bare Co(0001), surface Co atom (bonded to 9 Co, and to Cl and Mo of the adsorbate; 0.1 Å above the adsorbate-free surface's top heavy atom; one of 4 alike) beside intact adsorbed MoCl5, coverage 1.19 per nm² / r2SCAN+rVV10 (remark: at best metastable, as a reacted form is lower) / shortest bond length Co-Co 2.41 Å / longest bond length Co-Co 2.51 Å / bond length Co-Cl (to the adsorbate) 2.36 Å / bond length Co-Mo (to the adsorbate) 2.94 Å
gaseous WSCl, name: chlorosulfidotungsten / B2GP-PLYP-D3(BJ)//ωB97X-D3(BJ) (remark: not checked against measurements) / vertical electron affinity 1.98 eV
TiN(001)/m-HfO2(010)/TiN(001) stack with 7.5 extra O atoms per nm², O atom (bonded to 2 Ti at 1.93 to 2.14 Å and 2 Hf at 2.13 to 2.46 Å; 4.6 Å from the defect's centre; 1.9 Å into the monoclinic HfO2(010) from the electrode's outer plane) at an O vacancy (2.1 Å into the monoclinic HfO2(010) from the electrode's outer plane) in a stack / LAK ΔSCF on r2SCAN geometries (remark: atoms' shifts narrowly missed their lab check; one small model of the interface; includes a wider rearrangement of the stack; the shift's zero is unsure by a few tenths of an eV) / core-level O 1s binding-energy shift (relative to the mean line 3 to 5.5 Å from the metal in the monoclinic HfO2(010) without the defect) -0.32 eV
gas-phase ion-pair formation e⁻ + GeMe(vinyl) → Ge(vinyl)⁺ + CH3⁻ + e⁻ / ωB97M-V//ωB97X-D3(BJ) (remark: not checked against measurements) / thermochemical threshold energy at 0 K 9.47 eV
(-111) facet of monoclinic HfO2 hydroxylated to 2.3 terminal and 2.3 bridging OH sites per nm², band of the O-H stretch of hydrogen-bonded OH bonded to two Hf (2 modes per cell) at the reacting site before the step O-H* + SiMe3(NMe2) → O-SiMe3* + HNMe2, 1.3 nm² cell / rev-vdW-DF2 / mean length of the stretching bonds 1.012 Å
amorphous phase of In-Ga-Zn-O with 1:1:4 cation stoichiometry, Zn atom (neighbours O at 1.95, 1.96 and 2.00 Å; H at 1.58 Å; nearest metal Zn at 2.81 Å; 1.58 Å from the defect) at an O vacancy holding one H (charge -1; as H on metal; the missing O was bonded to 4 Zn; nearest metals Zn at 1.5 Å, Zn at 1.7 Å, In at 2.1 Å, Zn at 2.7 Å and Zn at 3.3 Å) / r2SCAN ΔSCF (remark: not checked against measurements; a learned potential made the glass; it may ionize in a larger cell; metals trap two of the electrons, and in HSE06 such forms are almost never as stable as charge +1; without the cell's charged background, about 0.2 eV higher per unit of positive charge) / core-level Zn 2p binding-energy shift (relative to its element's mean in the defect-free film) -0.12 eV
vapor-phase elimination of atomic Br from ZrCl2Br to give ZrCl2 / B2GP-PLYP-D3(BJ)//ωB97X-D3(BJ) (remark: not checked against measurements) / bond dissociation energy at 0 K 4.66 eV
dicobalt hexacarbonyl tert-butylacetylene adsorbed on bare NiSi(010), in the setting Pnma, whose b is the shortest axis, coverage 0.44 per nm², intact / r2SCAN+rVV10 (remark: not checked against measurements; partly dissociated, with a bond stretched by over 18%; the thin slab distorts; the surface is metastable, as it has a lower form; a bond of the surface opens) / adsorption energy (negative if bound) -3.10 eV
amorphous SiO2 with 4.1×10¹⁴ OH/cm², reaction O-H* + MoCl5 → O-MoCl4* + HCl at a full inhibitor layer of 1,3-diisopropylimidazol-2-ylidene (bound by IiPr + H* → C9H17N2*; 0.7 per nm²), 1.45 nm² cell, gas at 10 Pa / transition-state theory on rev-vdW-DF2//r2SCAN+rVV10 (remark: not checked against measurements; an unconfirmed saddle; one patch of a glass that a learned potential made; the slab has a lower form; with estimated vibrations) / Arrhenius activation energy of the reaction from the adsorbed state (400 °C) 1.77 eV / log10 of the rate constant of the reaction from the adsorbed state in s⁻¹ (400 °C) -0.1 / log10 of the reverse rate constant in s⁻¹ (400 °C) 3.1 / log10 of the reaction probability per collision (400 °C) -4.3
the gas-phase dissociation SnFI3 → SnFI2 + I / PBE0-D3(BJ)//ωB97X-D3(BJ) (remark: not checked against measurements) / bond dissociation energy at 0 K 2.31 eV
amorphous Al2O3 with an amorphous HfO2 overlayer, O atom (bonded to 2 Al at 1.87 to 1.89 Å and 2 Hf at 2.19 Å; 0.3 Å into the amorphous HfO2 from the interface) in a stack / PBEsol ΔSCF on HSE06 geometries (remark: atoms' shifts narrowly missed their lab check; one small model of the interface) / core-level O 1s binding-energy shift (relative to the mean line inside the amorphous HfO2) 0.60 eV / initial-state part of the O 1s shift (relative to the mean line inside the amorphous HfO2) 0.06 eV / final-state (screening) part of the O 1s shift (relative to the mean line inside the amorphous HfO2) 0.54 eV
a-GaZnO (Ga:Zn = 2:1), Zn atom (with a share of the trapped electrons; neighbours O at 1.93, 2.02 and 2.13 Å; nearest metal Ga at 2.35 Å; 3.72 Å from the defect) at interstitial H (charge -1; as a hydroxyl; nearest metals Ga at 2.4 Å, Zn at 2.4 Å, Ga at 2.7 Å, Ga at 2.9 Å and Ga at 2.9 Å) / LAK on r2SCAN geometries (remark: such values missed their lab check; a learned potential made the glass; metals trap two of the electrons, and in HSE06 such forms are almost never as stable as charge +1; includes a lasting rearrangement of the glass) / quadrupole coupling C_Q of ⁶⁷Zn -21.4 MHz / field-gradient asymmetry η 0.65
Ta(CH3)2* + H* → Ta(CH3)* + CH4* on the N-terminated ε-TaN(10-11) surface / rev-vdW-DF2 (remark: the saddle is only one stage's, and another may be higher; DFT didn't follow the whole path) / Ta-C distance in the transition state (breaking bond) 2.34 Å / C-H distance in the transition state (forming bond) 1.43 Å / magnitude of the transition state's imaginary frequency (rigid slab) 1024 cm-1 / net Bader charge on the adsorbate in the transition state 0.59 e / zero-point correction to the forward barrier -0.04 eV
wurtzite AlN co-doped with Zn (8.33% of cation sites) and Hf (8.33% of cation sites), (0001) film at -3% biaxial strain, one quasi-random Al40Zn4Hf4N48 cell, single domain / DFT-PBEsol (remark: the same calculation in r2SCAN+rVV10 missed its lab check) / piezoelectric constant d33,f of a clamped film (along its normal) 3.50 pm/V
bare Cu(111) surface, Se atom (bonded to 2 H, and to Cu of the surface) of intact adsorbed H2Se, coverage 1.14 per nm² / r2SCAN+rVV10 / bond length Se-H 1.47 Å / bond length Se-Cu (to the surface) 2.48 Å / height above the adsorbate-free surface's top heavy atom 2.6 Å
tetragonal AlTiN2 (I4_1/amd), diffusion of interstitial F, at rest F takes a site of N and pushes that atom out, at the highest saddle for diffusion in three dimensions, F next to 1 Al and 1 Ti and 2 N / DFT (r2SCAN) / vibrational energy ħω of F in the fixed host (lower of two modes across the path) 72 meV / vibrational energy ħω of F in the fixed host (higher of two modes across the path) 98 meV